crystal	space group	theory	result
CeSbOS2	P21/m	r2SCAN+rVV10	magnitude of the Ce spin magnetic moment with spin-orbit coupling 0.74 Bohr magnetons; total spin magnetic moment with spin-orbit coupling 0.78 μB per formula unit
cubic MgNiIrIn	F$\bar{4}$3m	DFT (r2SCAN)	magnitude of the Ni spin magnetic moment with spin-orbit coupling 0.47 Bohr magnetons
orthorhombic TaFeCoPt	Pmmm	DFT (r2SCAN)	magnitude of the Ta spin magnetic moment with spin-orbit coupling 0.44 Bohr magnetons; magnitude of the Fe spin magnetic moment with spin-orbit coupling 2.32 Bohr magnetons; magnitude of the Co spin magnetic moment with spin-orbit coupling 0.55 Bohr magnetons; total spin magnetic moment with spin-orbit coupling 1.97 μB per formula unit
PbMgMnBr6	P-31c	r2SCAN+U+rVV10	magnitude of the Mn spin magnetic moment with spin-orbit coupling 4.55 Bohr magnetons
orthorhombic MnAu$_{14}$In	Amm2	DFT (r2SCAN)	magnitude of the Mn spin magnetic moment with spin-orbit coupling 4.32 Bohr magnetons
AgMnTe2	P1	r2SCAN+rVV10	magnitude of the Mn spin magnetic moment with spin-orbit coupling 3.93 Bohr magnetons
orthorhombic MnNi$_{5}$Pt$_{2}$	Pbam	DFT (r2SCAN)	magnitude of the Mn spin magnetic moment with spin-orbit coupling 3.73 Bohr magnetons; magnitude of the Ni spin magnetic moment with spin-orbit coupling 0.86 Bohr magnetons; magnitude of the Pt spin magnetic moment with spin-orbit coupling 0.33 Bohr magnetons; total spin magnetic moment with spin-orbit coupling 8.35 μB per formula unit
Mn2Ir5AlB2	P4/mbm	DFT (r2SCAN)	magnitude of the Mn spin magnetic moment with spin-orbit coupling 4.02 Bohr magnetons
rhombohedral Mg$_{2}$TaWO$_{6}$	R3	r2SCAN+U	magnitude of the W spin magnetic moment with spin-orbit coupling 1.45 Bohr magnetons
monoclinic CaMn$_{5}$I$_{12}$	C2/m	r2SCAN+U+rVV10	magnitude of the Mn spin magnetic moment with spin-orbit coupling 4.63 Bohr magnetons; total spin magnetic moment with spin-orbit coupling 5.00 μB per formula unit
orthorhombic PbFeO(BO$_{3}$)	Pnma	r2SCAN+U	magnitude of the Fe spin magnetic moment with spin-orbit coupling 3.95 Bohr magnetons
orthorhombic HfCo$_{6}$Ga$_{5}$	Cmmm	DFT (r2SCAN)	magnitude of the Co spin magnetic moment with spin-orbit coupling 0.88 Bohr magnetons
orthorhombic TlUTiTe$_{5}$	Pmma	r2SCAN+rVV10	magnitude of the U spin magnetic moment with spin-orbit coupling 2.03 Bohr magnetons; magnitude of the Ti spin magnetic moment with spin-orbit coupling 0.30 Bohr magnetons
monoclinic Na$_{3}$YbAt$_{6}$	C2	r2SCAN+rVV10	magnitude of the Yb spin magnetic moment with spin-orbit coupling 0.38 Bohr magnetons
tetragonal WPt$_{6}$In	P4/mmm	DFT (r2SCAN)	magnitude of the W spin magnetic moment with spin-orbit coupling 0.32 Bohr magnetons; total spin magnetic moment with spin-orbit coupling 0.50 μB per formula unit
monoclinic PuHfCl$_{6}$	C2/m	r2SCAN+rVV10	magnitude of the Pu spin magnetic moment with spin-orbit coupling 4.97 Bohr magnetons; magnitude of the Hf spin magnetic moment with spin-orbit coupling 0.21 Bohr magnetons; total spin magnetic moment with spin-orbit coupling 5.86 μB per formula unit